Computed values

crystal, symmetry, system, functional, result, observed
Ca7Ni20H23, "Cmmm, no. 65", "double counting: fixed, bands: pbesol, kelvin: 600", "PBEsol+DMFT at 600 K with a fixed double counting, paramagnetic", "paramagnet's gap by DMFT 0.0 eV; mass enhancement by DMFT 1.90; electronic heat capacity coefficient γ by DMFT, per formula unit 177.9 mJ/(mol K²); paramagnet's largest lasting local moment along one axis by DMFT 0.27 μB; largest instantaneous local moment along one axis by DMFT 1.01 μB", -
BaLaFe4As4, P4/mmm, "double counting: fixed, bands: r2scan, kelvin: 600", "r2SCAN+DMFT at 600 K with a fixed double counting, paramagnetic", paramagnet's gap by DMFT 0.0 eV; paramagnet's largest lasting local moment along one axis by DMFT 1.33 μB; largest instantaneous local moment along one axis by DMFT 2.19 μB, -
NiPt, "Pmma, no. 51", "double counting: fixed, bands: r2scan, kelvin: 600", "r2SCAN+DMFT at 600 K with a fixed double counting, paramagnetic", paramagnet's gap by DMFT 0.0 eV; paramagnet's largest lasting local moment along one axis by DMFT 0.32 μB; largest instantaneous local moment along one axis by DMFT 1.05 μB, "Pt0.5Ni0.5 (alloy, disordered fcc, Fm-3m): band gap 0 eV (a metal, no gap)"
TiMnAs, "Pnma, no. 62", "double counting: fixed, bands: pbesol, kelvin: 600", "PBEsol+DMFT at 600 K with a fixed double counting, paramagnetic", paramagnet's gap by DMFT 0.0 eV; paramagnet's largest lasting local moment along one axis by DMFT 2.10 μB; largest instantaneous local moment along one axis by DMFT 2.73 μB, -